Computed values

Task: estimate the GGA-PBEsol result for ZnCd3STe3 [Cm].
Answer: atomic volume 29.9 Å3/atom

Task: estimate the PET-OMAD-S (machine-learned potential) result for ScTiCu4GaAl [P4/mmm] (remark: without LO-TO splitting).
Answer: ω_max(Γ) 313 cm⁻¹